DFT results

When a Zn atom (bonded to 4 O; 2.58 Å from the defect) at an O vacancy holding two H (charge +2; as one H on metal and a hydroxyl; the missing O was bonded to 1 Ga and 3 Zn; nearest metals Zn at 1.8 Å, Zn at 1.9 Å, Zn at 2.7 Å, Ga at 3.1 Å and In at 3.4 Å) in amorphous-phase InGaZnO4 is calculated with HSE06 on r2SCAN geometries (remark: such values missed their lab check; a learned potential made the glass), the quadrupole coupling C_Q of ⁶⁷Zn is 36.9 MHz.